Simulation summary

DFT (PBEsol) gives B2 RhAl (Pm-3m) (+2% uniaxial strain along [110]) (remark: without LO-TO splitting) a highest phonon wavenumber at q = 0 (without LO–TO splitting) of 300 1/cm. PET-OMat-S (machine-learned potential) gives PdPtAuCu2 (Cm) (under an applied pressure of 5 GPa) (remark: without LO-TO splitting) a highest phonon wavenumber at q = 0 (without LO–TO splitting) of 210 1/cm. r2SCAN+D3(BJ) gives Bi2Te3-type indium sesquitelluride (under uniaxial strain of +2.4% in the [0001] direction, other dimensions fixed) (remark: without LO-TO splitting) a highest phonon wavenumber at q = 0 (without LO–TO splitting) of 157 1/cm. DFT (PBEsol) predicts that D0a NbNi3 (under uniaxial strain of +2% in the [010] direction, other dimensions fixed) (remark: without LO-TO splitting) has a highest phonon wavenumber at q = 0 (without LO–TO splitting) of 260 1/cm. SevenNet-0 (machine-learned potential) predicts that RbReCl6 (R-3) (+0.5% isotropic strain within the (10-10) plane) (remark: without LO-TO splitting) has a highest phonon wavenumber at q = 0 (without LO–TO splitting) of 329 1/cm. optPBE-vdW gives Pb3SnS2Se2 (Cmmm) (under an applied pressure of 6 GPa) (remark: without LO-TO splitting) a highest phonon wavenumber at q = 0 (without LO–TO splitting) of 236 1/cm. DFT (PBEsol) predicts that RbLiHgSe2 (I-4m2) (remark: without LO-TO splitting) has a highest phonon wavenumber at q = 0 (without LO–TO splitting) of 286 1/cm. DFT (PBEsol) predicts that AgAlSe2 (silver aluminium diselenide) (P-4m2) (remark: without LO-TO splitting) has a highest phonon wavenumber at q = 0 (without LO–TO splitting) of 385 1/cm. optB88-vdW predicts that GaAuBi2 (R3m) (remark: without LO-TO splitting) has a highest phonon wavenumber at q = 0 (without LO–TO splitting) of 182 1/cm. DFT (r2SCAN) gives Ba3In2O6 (I4/mmm) (remark: without LO-TO splitting) a highest phonon wavenumber at q = 0 (without LO–TO splitting) of 567 1/cm. DFT (r2SCAN) predicts that In2GaAlSb4 (I-42m) (remark: without LO-TO splitting) has a highest phonon wavenumber at q = 0 (without LO–TO splitting) of 292 1/cm. DFT (PBEsol) gives Ti2Ru3RhAl2 (P4/mmm) (remark: without LO-TO splitting) a highest phonon wavenumber at q = 0 (without LO–TO splitting) of 397 1/cm.